{"formula": "C13H10BrClN2PdS", "sg": "P-1", "xc": "r2SCAN+rVV10", "volume per atom [Å³/atom]": 11.6}
{"formula": "Ca3Ni2Si4", "sg": "C2/m", "xc": "r2SCAN", "interband ε2 at 0.5 eV": 64, "interband ε2 at 0.75 eV": 32, "interband ε2 at 1 eV": 18, "interband ε2 at 1.25 eV": 19, "interband ε2 at 1.5 eV": 13, "interband ε2 at 2 eV": 11}
{"formula": "trigonal F1 Li1 P1", "sg": "No. 164", "xc": "r2SCAN+rVV10", "formation energy relative to the convex hull [meV/atom]": 93, "cohesive energy Ec [eV per atom]": 4.06, "crystal density [g/cm3]": 2.28}
{"formula": "trigonal Ag1 Br6 Rb1 Zr1", "sg": "No. 163", "xc": "r2SCAN+rVV10", "⟨V_Bader⟩(Rb) [Å3]": 29.5, "⟨V_Bader⟩(Ag) [Å3]": 20.4, "⟨V_Bader⟩(Zr) [Å3]": 12.8, "⟨V_Bader⟩(Br) [Å3]": 40.5}